DFT results

formula & space group & case & method & remark & result \\
\hline
Y2C3Sb & #14 & - & r2SCAN+rVV10 & - & average volume per atom 18.1 Å^3/atom \\
SnLa2BaTe2 & #164 & - & r2SCAN & - & bulk modulus B 43 GPa \\
IrO3H3 & #19 & - & r2SCAN & - & bulk modulus B 105 GPa \\
Zr3InN5 & #2 & - & r2SCAN+rVV10 & - & average volume per atom 13.5 Å^3/atom \\
Pd2Mg2H & #64 & - & PBEsol & - & bulk modulus B 101 GPa \\
Na2SrSnSe4 & I-42m & - & the RPA on the volume (on r2SCAN's orbitals) & - & equilibrium volume V0 within the random phase approximation (RPA) 28.56 Å^3/atom \\
Rb3Li(O2)4 & I4/mmm & - & HSE06 & - & theoretical electronic band gap 0.30 eV \\
Ti2MoN4 & C2/m & - & r2SCAN & - & calculated density 5.92 g/cm3; cohesive energy per atom 6.20 eV/atom; density of states at the Fermi energy 0.25 per eV per atom \\
Be2NiSc & #166 & - & r2SCAN & - & formation enthalpy -0.32 eV/atom \\
MgScTiS4 & Imma & - & r2SCAN & - & formation enthalpy -1.81 eV/atom \\
NiZn3O4 & #8 & - & r2SCAN+U & - & largest local moment 1.64 μ_B; volume magnetization μ0M 0.00 T; energy advantage of parallel spin alignment over the best alternative arrangement -20 meV per magnetic atom \\
Co2Y2Se5 & #71 & - & r2SCAN+rVV10 & - & largest local moment 2.22 μ_B; volume magnetization μ0M 0.00 T; modulus of the electron spin polarization P(EF) 0.00 %; energy advantage of parallel spin alignment over the best alternative arrangement -156 meV per magnetic atom \\
Bi2AgTe4 & #166 & - & r2SCAN+rVV10 & - & formation enthalpy -0.17 eV/atom \\
Fe3(PO4)(OH)6·3H2O & #160 & - & r2SCAN+U+rVV10, by a search for non-collinear orders & - & net moment μ_net with unconstrained spin directions 0.00 μB per formula unit \\
Co2MgSc3 & #123 & - & r2SCAN & - & modulus of rigidity 51 GPa; Young's modulus 123 GPa \\
CuNi2Li6N3 & #148 & double counting: fixed, bands: r2scan, kelvin: 600 & r2SCAN+DMFT at 600 K with a fixed double counting & - & smaller of the magnetic-ion shares of the valence and conduction band edge states in DMFT, taken as 0 when no gap exists or a wide band sets it 0.00 % \\
Hg4PoTe3 & #215 & - & r2SCAN+rVV10 & - & magnetization M 0.00 μB/atom \\
Ti3LiTe6 & #164 & - & r2SCAN+rVV10 & the magnetic order is undecided & largest local moment 0.51 μ_B; volume magnetization μ0M 0.04 T; modulus of the electron spin polarization P(EF) 61 %; energy advantage of parallel spin alignment over the best alternative arrangement -1 meV per magnetic atom \\
SrY2F8 & C2/m & - & r2SCAN+rVV10 & - & theoretical electronic band gap 7.86 eV \\
V3ScO6 & #1 & - & r2SCAN+U & - & average volume per atom 10.5 Å^3/atom \\
Ti2Mn3Sb & P-3m1 & - & revTPSS & - & magnetization M 0.33 μB/atom \\
BiCu3O6 & Cmmm & - & r2SCAN & - & bulk modulus B 164 GPa \\
BaHg2(AsO4)2 & C2/m & (111) surface & r2SCAN & - & surface energy 0.26 J m-2 \\
beryllium fluoride (BeF2) & #122 & - & derived from diffusion Monte Carlo on cohesion (with LDA's fixed nodes) and from the RPA on formation and cohesion (on r2SCAN's orbitals) & - & cohesive-energy deficit in the random-phase approximation (RPA) 0.27 eV/atom \\